First-principles data

A film with its surfaces parallel to the (100) planes of ordered Zr₀.₅Ti₀.₅Si (≈7-Å-thick layer, indices in the ordered crystal's lattice basis) was studied in RPBE, where its electron work function equals 3.6 eV.